Formula  Case  Method  Remark  Result
N2 adsorbed on the clean W(110) surface  intact molecule, surface coverage 0.88 nm^-2  vdW-DF2  the same calculation in r2SCAN+rVV10 missed its lab check  E_ads (negative for stable adsorption) -0.69 eV
Cl2 on an amorphous SiO2 surface with an Si-CH3 density of 4.1 nm⁻²  intact molecule, surface coverage 0.69 nm^-2  RPBE-D3//r2SCAN+rVV10  not checked against measurements; one small patch, and a learned potential made the glass; at best metastable, as a reacted form is lower in r2SCAN+rVV10  E_ads (negative for stable adsorption) -0.34 eV
CH3 on the Si-terminated C49-TiSi2(021) surface (a < c < b)  -  optB88-vdW//rev-vdW-DF2  the same calculation in rev-vdW-DF2 missed its lab check  adsorption energy (negative values indicate binding) -2.64 eV; formation energy relative to CH4(g) and H2(g) -0.23 eV
CF4 adsorption on fluorinated monoclinic HfO2(001), bridging F coverage 7.6 nm⁻²  intact molecule, surface coverage 0.95 nm^-2  RPBE-D3//r2SCAN+rVV10  not checked against measurements; one of several forms of this termination; the surface is metastable, as it has a lower form  E_ads (negative for stable adsorption) -0.09 eV
Hf(NEt2)4 adsorbed on bare β-Mo2N(001)  intact molecule, surface coverage 0.69 nm^-2  rev-vdW-DF2  the same calculation in r2SCAN+rVV10 missed its lab check; the surface is metastable, as it has a lower form  E_ads (negative for stable adsorption) -2.59 eV
AlH2Cl on the Al/Sc-terminated (111) surface of Al3Sc  -  rev-vdW-DF2  this method missed its lab check; some starts fell apart, so it may be short-lived  adsorption energy (negative values indicate binding) -1.72 eV; E_form (ref. Al(s), HCl(g), H2(g)) -1.90 eV
atomic Cl adsorbed on Al-terminated θ-CuAl2(001) precovered with 13.7 O per nm²  A = 1.46 nm²  RPBE//rev-vdW-DF2  the same calculation in rev-vdW-DF2 missed its lab check on clean surfaces; the surface itself rearranges; the layer rearranges into a lower form than its reference; the layer has a lower arrangement that the search missed; may include a further rebuilding of the surface  adsorption energy (negative values indicate binding) -4.18 eV; ΔE_ads relative to the clean surface (positive = weaker adsorption) -0.60 eV
MoOCl4 adsorbed on clean Si(100)-(2×2), primitive cell, buckled dimers  intact molecule, surface coverage 0.85 nm^-2  r2SCAN+rVV10  this method missed its lab check; partly dissociated, with a bond stretched by over 18%; at best metastable, as a reacted form is lower in r2SCAN+rVV10  E_ads (negative for stable adsorption) -4.75 eV
Co(iPr-amd)2 adsorbed on Co(0001)  iPr-amd: N,N'-diisopropylacetamidinate  optB88-vdW//rev-vdW-DF2  the same calculation in rev-vdW-DF2 missed its lab check  adsorption energy (negative values indicate binding) -3.23 eV; energy of formation from Co(s), CH4(g), NH3(g) and H2(g) 11.66 eV
PH3 adsorbed on a bare NiSi(010) slab, Pnma convention with the shortest lattice constant along b  intact molecule, surface coverage 0.89 nm^-2  r2SCAN+rVV10 in VASP  not checked against measurements; the thin slab distorts; the surface is metastable, as it has a lower form; at best metastable, as a reacted form is lower in r2SCAN+rVV10  E_ads (negative for stable adsorption) -1.29 eV
ZrCl4 on Si0.5Ge0.5(100)-(2×1):H, one H on every dimer atom  intact molecule, surface coverage 0.82 nm^-2  rev-vdW-DF2//r2SCAN+rVV10  not checked against measurements; one random arrangement of the alloy  E_ads (negative for stable adsorption) -0.46 eV
MoOCl3 adsorbed on Mo(110) precovered with 5.3 O per nm²  1.12 nm² cell  RPBE//rev-vdW-DF2  the same calculation in rev-vdW-DF2 missed its lab check on clean surfaces; it may split as it lands  adsorption energy (negative values indicate binding) -2.03 eV
HfCl4 adsorbed on bare Ru(10-10)  coverage 1.09 per nm², intact  vdW-DF2  the same calculation in r2SCAN+rVV10 missed its lab check  E_ads (negative for stable adsorption) -2.40 eV
H2/Ir(111) with 1.9 acac nm⁻² preadsorbed  1.61 nm² cell, acac: acetylacetonate  RPBE//rev-vdW-DF2  the same calculation in rev-vdW-DF2 missed its lab check on clean surfaces; an adsorbed state may be short-lived  adsorption energy (negative values indicate binding) 0.02 eV
ZnEt2 adsorbed on bare cubic TaN(100), distorted  coverage 0.65 per nm², intact  rev-vdW-DF2  the same calculation in r2SCAN+rVV10 missed its lab check; the thin slab distorts; the surface is metastable, as it has a lower form  E_ads (negative for stable adsorption) -1.05 eV
hexafluorobutadiene adsorbed on hydroxylated hexagonal La2O3(0001), with 10.0 OH per nm²  intact molecule, surface coverage 0.83 nm^-2  ωB97M-V//r2SCAN+rVV10  not checked against measurements; one of several forms of this termination; the surface is metastable, as it has a lower form; a bond of the surface opens  E_ads (negative for stable adsorption) -1.66 eV
Rh(acac)3 on Rh(111) with 23.5 preadsorbed B atoms per nm²  1.57 nm² cell, acac: acetylacetonate  r2SCAN+rVV10//rev-vdW-DF2  the same calculation in rev-vdW-DF2 missed its lab check on clean surfaces; the surface itself rearranges; the layer has a lower arrangement that the search missed; the search may have missed a lower arrangement of the layer; the slab's lower magnetic state isn't used  adsorption energy (negative values indicate binding) -1.72 eV; ΔE_ads relative to the clean surface (positive = weaker adsorption) 1.55 eV
acetic acid adsorbed on β-Si3N4(0001) with 6.0 OH and 6.0 NH per nm²  intact molecule, surface coverage 0.67 nm^-2  RPA@PBEsol//r2SCAN+rVV10  not checked against measurements; the surface is metastable, as it has a lower form  E_ads (negative for stable adsorption) -0.66 eV
MeCHO adsorbed on amorphous Al2O3 with 7.2 OH per nm²  intact molecule, surface coverage 0.90 nm^-2  HSE06-D3//r2SCAN+rVV10  not checked against measurements; one small patch, and a learned potential made the glass; the surface is metastable, as it has a lower form; at best metastable, as a reacted form is lower in r2SCAN+rVV10  E_ads (negative for stable adsorption) -0.99 eV
RuCp2 adsorbed on bare RuO2(110)  intact molecule, surface coverage 0.85 nm^-2  rev-vdW-DF2  the same calculation in r2SCAN+rVV10 missed its lab check  E_ads (negative for stable adsorption) -1.09 eV
SiCl3OH on Si-terminated Mo5Si3(110)  -  optB88-vdW//rev-vdW-DF2  the same calculation in rev-vdW-DF2 missed its lab check  adsorption energy (negative values indicate binding) -0.59 eV; ΔE_form (ref. H2O(g), SiH4(g), HCl(g), H2(g)) -3.99 eV
EtOH adsorbed on hydroxylated β-Ga2O3(010), with 5.8 terminal OH and 5.8 bridging OH per nm²  intact molecule, surface coverage 0.73 nm^-2  ωB97M-V//r2SCAN+rVV10  not checked against measurements  E_ads (negative for stable adsorption) -1.09 eV
ZnEt2 adsorbed on hydroxylated anatase TiO2(001), with 4.7 terminal OH per nm²  intact molecule, surface coverage 0.78 nm^-2  ωB97M-V//r2SCAN+rVV10  not checked against measurements; the real surface's reconstruction is left out  E_ads (negative for stable adsorption) -0.69 eV
Al(EtCp) adsorbed on Al/Ni-terminated NiAl(110)  -  optB88-vdW//rev-vdW-DF2  the same calculation in rev-vdW-DF2 missed its lab check  adsorption energy (negative values indicate binding) -2.52 eV; E_form (ref. Al(s), CH4(g), H2(g)) 5.20 eV